the lanthanum zinc tin germanide La<sub>2</sub>Zn<sub>4</sub>SnGe<sub>3</sub> (C222, No. 21) was studied in r2SCAN meta-GGA, where its DOS within ~0.4 eV of E<sub>F</sub> equals 0.364 states/eV per atom.
Within DFT (PBEsol), a neutral Sc-on-Y antisite defect (ScY) in Y<sub>2</sub>Sc<sub>2</sub>BBr<sub>5</sub> (C2/m, No. 12) (simulation box of 30 atoms) is found to have a DOS within ~0.4 eV of E<sub>F</sub> of 0.402 states/eV per atom.
Neutral O at an interstitial site (O<sub>i</sub>) in zirconium titanium niobium nitride ZrTi<sub>4</sub>NbN<sub>6</sub> (P3m1, No. 156) (simulation box of 48 atoms) was studied in r2SCAN+D3(BJ)-ATM, where its DOS within ~0.4 eV of E<sub>F</sub> equals 0.365 states/eV per atom.
Within r2SCAN+D3(BJ)-ATM, a (100) slab of yttrium silver sulfide YAgS<sub>2</sub> (C2, No. 5) (10.0 Å thick) is found to have a conduction band minimum below the vacuum level of 4.06 eV.
A sheet of hafnium tin sulfide Hf<sub>3</sub>SnS<sub>8</sub> (P2/m, No. 10) (2 layers thick) was studied in HSE06+D3(BJ), where its theoretical band gap E<sub>g</sub> equals 1.69 eV.
A (010) slab of Au<sub>2</sub>Ag<sub>3</sub> intermetallic (Immm, No. 71) (6.1 Å thick) was studied in DFT (PBEsol), where its surface energy equals 1.16 J/m^2.
Within DFT (PBEsol), Mg<sub>4</sub>Cd<sub>4</sub>S<sub>4</sub>Te<sub>3</sub>Se (I4/mmm, No. 139) is found to have an average volume per atom of 22.2 A^3/atom.
Within HSE06 hybrid DFT, the (100) surface of Sr2CdSb2 (Cmc21) (7.1 Å film) is found to have a conduction band minimum below the vacuum level of 3.32 eV.
Within r2SCAN meta-GGA, Hf2W2C3Si (P63/mmc) is found to have an a-axis lattice constant of 3.169 Å and a unit cell dimension c of 23.39 Å.
Within r2SCAN meta-GGA, the yttrium scandium telluride YScTe (P4/nmm, No. 129) is found to have an a-axis lattice constant of 4.244 Å, a unit cell dimension c of 8.356 Å, a ρ<sub>calc</sub> of 5.769 g/cm³, an average nearest-neighbor distance of 3.051 Å and a minimum interatomic distance of 3.001 Å.
A neutral In-on-Sn antisite defect (InSn) (next to 3 Ag, 3 In and 6 Sn) in Ag<sub>3</sub>In<sub>7</sub>Sn<sub>2</sub> intermetallic (P3m1, No. 156) (36-atom host supercell, chemical potentials taken from the elemental phases) was studied in N12 (remark: doubtful: it includes the strain energy of another functional's geometry), where its E<sub>form</sub> equals 0.22 eV.
The (001) surface of CrCo4 (I4/m) (6.9 Å film) was studied in DFT (PBEsol) (remark: doubtful), where its DOS within ~0.2 eV of E<sub>F</sub> equals 1.451 states/eV per atom, its spin polarization near the Fermi level equals -42.07 % and its maximum local spin moment equals 2.490 Bohr magnetons.
Within HSE06 hybrid DFT, Pd substituting for Cu (next to 4 Cr and 8 Pt) in CrPt4Cu3 (C2/m) (1 in 12) is found to have a DOS within ~0.4 eV of E<sub>F</sub> of 0.376 states/eV per atom, a net μ<sub>spin</sub> per cell of 13.66 Bohr magnetons and a maximum local spin moment of 3.269 Bohr magnetons.
Within DFT (PBEsol), a substitutional Sb impurity at the Te site (SbTe) in a sheet of Mo<sub>2</sub>SSe<sub>2</sub>Te (25% Sb substitution) (remark: doubtful) is found to have an electron work function of 5.09 eV.
famatinite-type Cu<sub>3</sub>SbSe<sub>4</sub> was studied in MS-B86bl, where its DOS within ~0.4 eV of E<sub>F</sub> equals 0.342 states/eV per atom.
ordered Si<sub>0.5</sub>Ge<sub>0.5</sub>C (Cm, No. 8) was studied in r2SCAN meta-GGA, where its CBM effective mass equals 0.46 m0.